Computed values

DFT-PBE predicts that Ru$_7$Si$_4$ [P$\bar{6}$m2] has a density of 8.635 g/cm³, a mean distance to the nearest neighbour of 2.427 Å, a lattice constant a of 4.059 Å, a lattice constant c of 11.05 Å and a mean distance from the Ru site to its first shell of neighbours of 2.705 Å.